DFT-HSE06 gives neutral antisite Ir on the Ge sublattice (4-fold site) in Ge3 Ir4 La2 Rh1 (P-4m2, #115) (supercell of 30 atoms) a density of states within about 0.4 eV of the Fermi level of 0.441 states/eV per atom.

r2SCAN+D3(BJ) predicts that a neutral V interstitial in VSnPtS6 (Cm) (27-atom cell) has a density of states within about 0.4 eV of the Fermi level of 0.203 states/eV per atom, a spin polarisation near the Fermi level of 88.08 %, a net spin moment of the cell of 8 μB and a largest spin moment on one atom of 1.879 μB.

DFT-r2SCAN predicts that Be1 Cu1 Se1 Te1 (Cc, #9) has a density of states within about 0.4 eV of the Fermi level of 0.545 states/eV per atom and an energy of mixing from Be2SeTe and Cu2SeTe in the I-42d structure of 45.91 meV/atom.

BLYP predicts that neutral interstitial H in P2 Rh5 Y2 (P4/mmm, #123) (supercell of 36 atoms) has a density of states within about 0.4 eV of the Fermi level of 0.450 states/eV per atom.

optPBE-vdW gives neutral antisite Pd on the In sublattice in In1 Pd3 Sc4 (R-3m, #166) (supercell of 32 atoms) a density of states within about 0.4 eV of the Fermi level of 0.766 states/eV per atom.

DFT (LDA) gives a neutral Si vacancy defect in C3 Si1 Zr4 (P6₃/mmc, #194) (supercell of 64 atoms) (remark: doubtful) a density of states within about 0.4 eV of the Fermi level of 0.257 states/eV per atom.

DFT-PBEsol gives an Au atom occupying a Co lattice site in Ag1 Co1 Ru6 (P4/mmm, #123) (1 out of 4) a density of states within about 0.4 eV of the Fermi level of 1.330 states/eV per atom.

DFT-HSE06 predicts that a Ta atom occupying a Sc lattice site (13-fold site) in O1 P4 Sc5 (I4, #79) (dopant: Ta, 20%) has a density of states within about 0.4 eV of the Fermi level of 0.321 states/eV per atom.

MS1 gives Ta3NbCo12 (Im-3m) a density of states within about 0.4 eV of the Fermi level of 0.619 states/eV per atom.

SOGGA11 predicts that a neutral Ge vacancy defect in Ge1 Sr4 Zn3 (Pmm2, #25) (supercell of 32 atoms) has a density of states within about 0.4 eV of the Fermi level of 0.756 states/eV per atom.

AM05 predicts that a neutral Zr-on-Cu antisite in ZrNi4Cu (F-43m) (24-atom cell) has a density of states within about 0.4 eV of the Fermi level of 0.692 states/eV per atom.

DFT-HSE06 predicts that a neutral Ir vacancy defect in Cr2 Ir1 (Fd-3m, #227) (supercell of 24 atoms) has a density of states within about 0.4 eV of the Fermi level of 0.542 states/eV per atom.

vdW-DF3-opt2 gives neutral antisite Rh on the Sn sublattice in Rh3 Sn2 Y1 (P6mm, #183) (supercell of 36 atoms) a density of states within about 0.4 eV of the Fermi level of 0.533 states/eV per atom.

DFT-PBEsol predicts that Mg1 Pd5 Te1 (P4/mmm, #123) has a density of states within about 0.4 eV of the Fermi level of 0.286 states/eV per atom.

DFT-PBEsol predicts that a Cd atom occupying a Mo lattice site in C11b MoGe₂ (1 out of 9) has a density of states within about 0.4 eV of the Fermi level of 0.277 states/eV per atom.

DFT-r2SCAN gives K3ZnF6 (I4/m) a density of states within about 0.4 eV of the Fermi level of 0.566 states/eV per atom.

BEEF-vdW gives Zr4Co7Ge3Si3 (R3m) a density of states within about 0.4 eV of the Fermi level of 0.540 states/eV per atom.

DFT-HSE06 gives a neutral Hf vacancy defect (site 3 of 4) in C2 Hf3 N2 Ti1 (C2/m, #12) (supercell of 48 atoms) a density of states within about 0.4 eV of the Fermi level of 0.184 states/eV per atom.

DFT (LDA) gives a neutral Ni vacancy defect in Ca1 Ni3 O4 (Pm-3n, #223) (supercell of 32 atoms) a density of states within about 0.4 eV of the Fermi level of 0.621 states/eV per atom, a net spin moment of the cell of 0.000 μB and a largest spin moment on one atom of 0.000 μB.

DFT-r2SCAN gives S4 Sn1 Ti1 (P2₁/c, #14) a density of states within about 0.4 eV of the Fermi level of 0.305 states/eV per atom.

r2SCAN+rVV10 predicts that TaNbCN (P3m1) has a density of states within about 0.4 eV of the Fermi level of 0.361 states/eV per atom.

DFT-r2SCAN predicts that CrPd12Sn3 (P4/mmm) has a density of states within about 0.4 eV of the Fermi level of 0.632 states/eV per atom, a spin polarisation near the Fermi level of 30.48 % and a largest spin moment on one atom of 3.504 μB.

BEEF-vdW gives Hf1 S2 Te2 W1 (Cm, #8) a density of states within about 0.4 eV of the Fermi level of 0.570 states/eV per atom.

DFT-r2SCAN predicts that a neutral Ta vacancy (site 1 of 2) in HfTa2NbC4 (Pmm2) (32-atom cell) (remark: doubtful) has a density of states within about 0.4 eV of the Fermi level of 0.243 states/eV per atom.

DFT-HSE06 predicts that neutral antisite Mg on the Sb sublattice in Mg7 Sb1 (P-6m2, #187) (supercell of 48 atoms) (remark: doubtful) has a density of states within about 0.4 eV of the Fermi level of 0.366 states/eV per atom.

MS0 predicts that Ga substituting for As in BaTaRuAs2 (I-4m2) (1 in 10) has a density of states within about 0.4 eV of the Fermi level of 0.445 states/eV per atom.

DFT-PBEsol gives a neutral Se vacancy defect in Ba2 S2 Se2 Ta1 (I4/mmm, #139) (supercell of 35 atoms) a density of states within about 0.4 eV of the Fermi level of 0.423 states/eV per atom.

rev-vdW-DF2 gives Mo3 Nb1 S2 Se6 (P3m1, #156) a density of states within about 0.4 eV of the Fermi level of 0.248 states/eV per atom.

DFT (LDA) predicts that RuO2 (P42/mnm) has a density of states within about 0.4 eV of the Fermi level of 0.719 states/eV per atom.

r2SCAN+D3(BJ)+SOC gives a Zn atom occupying an Al lattice site in Al1 In2 Sc5 (Fmmm, #69) (1 out of 4) a density of states within about 0.4 eV of the Fermi level of 1.088 states/eV per atom.

DFT-HSE06 gives a Zn atom occupying an Au lattice site (next to 2 Ni and 6 Sn) in Au3 Cu1 Ni2 Sn6 (P-31m, #162) (1 out of 9) a density of states within about 0.4 eV of the Fermi level of 0.315 states/eV per atom.

DFT-PBEsol gives a neutral N vacancy defect (next to 3 Hf and 3 Ti) in Hf2 N3 Ti2 (P-1, #2) (supercell of 35 atoms) a density of states within about 0.4 eV of the Fermi level of 0.436 states/eV per atom.